Calculated properties

Q: What does PBEsol give for GeSi<sub>5</sub> [I-4m2, tetragonal] (at 1 GPa)?
A: The cell volume per atom is 20.2 Å^3/atom.

Q: What does PET-OMat-S (machine-learned potential) give for Al<sub>4</sub>In<sub>4</sub>N<sub>5</sub>P<sub>3</sub> [Pm, monoclinic] (remark: without LO-TO splitting)?
A: The ω<sub>max</sub>(Γ) is 695 1/cm.

Task: estimate the LDA result for FeCuMg<sub>14</sub>O<sub>16</sub> [P4/mmm, tetragonal].
Answer: DOS within ~0.4 eV of E<sub>F</sub> 0.207 states/eV per atom and maximum spin magnetic moment on a single atom 3.480 μ_B

Task: estimate the SevenNet-l3i5 (machine-learned potential) result for Ga<sub>2</sub>Cd<sub>3</sub>Pt<sub>3</sub> [Pmm2, orthorhombic].
Answer: VRH shear modulus G 15.34 GPa and VRH Young's modulus 43.50 GPa

Q: What does PBEsol give for a two-dimensional (2D) nanosheet of chromium trichloride (CrCl<sub>3</sub>) (in-plane strain: -1.5%, biaxial)?
A: The maximum spin magnetic moment on a single atom is 2.826 μ_B, the total energy per atom referenced to zero strain is 3.144 meV atom⁻¹ and the average in-plane stress (tensile positive) is -0.791 N/m.

Task: estimate the SevenNet-l3i5 (machine-learned potential) result for LiBaAs [P-6m2] (-2.4% biaxial strain in the (0001) plane) (remark: without LO-TO splitting).
Answer: ω<sub>max</sub>(Γ) 357 1/cm

Task: estimate the MACE-MPA-0 (machine-learned potential) result for lanthanum yttriate (LaYO<sub>3</sub>) [P-3m1, trigonal] ((10-10)-plane biaxial strain: +1%).
Answer: total energy per atom referenced to zero strain 0.603 meV atom⁻¹ and mean in-plane stress σ<sub>∥</sub> (positive = tensile) 0.686 GPa

Q: What does PBEsol give for ZrHfSr<sub>2</sub>O<sub>6</sub> [Fm-3m, cubic] (at 5 GPa)?
A: The VRH shear modulus G is 105.7 GPa, the VRH Young's modulus is 267.6 GPa, the second-order elastic constant C<sub>11</sub> is 403.1 GPa, the second-order elastic constant C<sub>12</sub> is 84.64 GPa and the second-order elastic constant C<sub>44</sub> is 79.83 GPa.

Task: estimate the PET-OMAD-S+D3(BJ) (machine-learned potential) result for InSb3S6 [R3m] (+4.5% shear strain between [11-20] and [1-100]).
Answer: total energy per atom referenced to zero strain 3.402 meV atom⁻¹ and tangential stress 1.092 GPa

Task: estimate the r²SCAN+rVV10 result for Sn2CSi [P21/m] (remark: doubtful: it includes the strain energy of another functional's geometry).
Answer: formation energy 0.46 eV atom⁻¹

Q: What does PBEsol give for 14H-carborundum (+1.6% uniaxial strain parallel to [1-100])?
A: The direction-averaged hole mass m<sub>h</sub> (harmonic mean) is 0.689 m₀, the total energy per atom referenced to zero strain is 3.733 meV atom⁻¹ and the σ (uniaxial, tension positive) is 7.269 GPa.
In the lab, unstrained SiC (phase not stated) shows a hole mass of 1 m_e (mean value).

Task: estimate the PBE result for Li<sub>8</sub>GeO<sub>6</sub> [R-3, rhombohedral] (constrained to the Li<sub>8</sub>SnO<sub>6</sub> lattice).
Answer: direction-averaged hole mass m<sub>h</sub> (harmonic mean) 3.003 m₀

Q: What does rev-vdW-DF2 give for AlBP<sub>2</sub> [Pmm2, orthorhombic]?
A: The cell volume per atom is 19.5 Å^3/atom.

Task: estimate the PET-OMAD-S (machine-learned potential) result for V<sub>2</sub>W [Fd-3m, cubic] (constrained to the TaV<sub>2</sub> lattice).
Answer: VRH shear modulus G 69.76 GPa, VRH Young's modulus 186.0 GPa, second-order elastic constant C<sub>11</sub> 291.1 GPa, second-order elastic constant C<sub>12</sub> 133.4 GPa, second-order elastic constant C<sub>44</sub> 64.26 GPa and isotropic Poisson ratio (VRH) 0.333

Q: What does LDA give for NiPtFe<sub>2</sub> [P2/m, monoclinic]?
A: The net spin moment is 1.51 μB per atom.

Q: What does PBE0+D3(BJ) give for ordered Sc<sub>0.5</sub>In<sub>0.5</sub>N [Imma, orthorhombic]?
A: The calculated band-gap energy is 2.53 eV.

Q: What does LDA give for B<sub>2</sub>NP [Imm2, orthorhombic] (remark: doubtful: it includes the strain energy of another functional's geometry)?
A: The formation energy is -0.16 eV atom⁻¹.

Task: estimate the PW91 result for a two-dimensional (2D) nanosheet of tungsten disulphide (WS<sub>2</sub>) (+2% in-plane uniaxial strain perpendicular to the shortest lattice vector).
Answer: wavenumber of the lowest-lying optical phonon at the Brillouin zone centre (negative if imaginary) 280.8 1/cm

Task: estimate the PBE0@PBE result for CdZnS2 [P63mc] (+2% biaxial strain in the (10-10) plane, other dimensions held).
Answer: calculated band-gap energy 2.98 eV

Q: What does PET-OMat-S (machine-learned potential) give for ordered AlP<sub>0.75</sub>As<sub>0.25</sub> [Amm2, orthorhombic] ((001)-plane biaxial strain: -1.2%)?
A: The cell volume per atom is 21.2 Å^3/atom.

Q: What does PBEsol give for ordered Ta<sub>0.5</sub>Nb<sub>0.5</sub>Co<sub>3</sub> [P-6m2, hexagonal] (-1.5% uniaxial strain parallel to [11-20])?
A: The DOS within ~0.2 eV of E<sub>F</sub> is 0.972 states/eV per atom.

Task: estimate the EAM (force field) result for Pt<sub>3</sub>CoFe<sub>4</sub> [I4/mmm, tetragonal] ((001)-plane biaxial strain: -1.2%).
Answer: cell volume per atom 12.3 Å^3/atom

Task: estimate the HSE06@PBE result for Ag<sub>3</sub>TlSe<sub>2</sub> [C2/m, monoclinic] (-2.4% biaxial strain in (001), no Poisson relaxation).
Answer: calculated smallest direct gap 1.162 eV

Q: What does PBE give for VTiAs<sub>4</sub> [Pnnm, orthorhombic]?
A: The net spin moment is 0.01 μB per atom.

Q: What does PBE give for GdLaO<sub>2</sub>S [P3m1, trigonal] (-1.5% uniaxial strain parallel to [11-20])?
A: The maximum spin magnetic moment on a single atom is 6.773 μ_B, the total energy per atom referenced to zero strain is 1.729 meV atom⁻¹ and the σ (uniaxial, tension positive) is -1.885 GPa.

Task: estimate the PET-OMat-S (machine-learned potential) result for BVC<sub>2</sub> [P6<sub>3</sub>mc, hexagonal].
Answer: wavenumber of the lowest-lying optical phonon at the Brillouin zone centre (negative if imaginary) -86.31 1/cm

Q: What does PBEsol give for ordered NiGe<sub>0.5</sub>Si<sub>0.5</sub> [Pmc2<sub>1</sub>, orthorhombic] (-2.4% uniaxial strain parallel to [100])?
A: The longest Si bond length in the first coordination shell is 2.733 Å and the mean lateral strain ε<sub>lat</sub> is 1.137 %.

Task: estimate the r²SCAN result for Al<sub>2</sub>Cu<sub>6</sub>Nb<sub>3</sub>Ti [P-3m1, trigonal].
Answer: cell volume per atom 14.2 Å^3/atom

Task: estimate the MACE-MPA-0 (machine-learned potential) result for SnAuNi<sub>2</sub> [P4/mmm, tetragonal].
Answer: cell volume per atom 14.8 Å^3/atom

Task: estimate the r²SCAN result for a two-dimensional (2D) nanosheet of WVSe<sub>4</sub>.
Answer: electron work function 5.59 eV

Q: What does PBE give for Zn<sub>2</sub>CdS<sub>3</sub> [I-4m2, tetragonal] ((001)-plane biaxial strain: +1%)?
A: The length of lattice vector a is 3.988 Å, the unit-cell edge length c is 16.76 Å, the density is 4.228 g/cm³, the average nearest-neighbor distance is 2.408 Å, the shortest center-to-vertex distance in the Zn coordination polyhedron is 2.379 Å and the longest Zn bond length in the first coordination shell is 2.384 Å.

Task: estimate the PBEsol result for Sc5In2N7 [C2/m] (-0.75% biaxial strain in the (001) plane).
Answer: cell volume per atom 11.5 Å^3/atom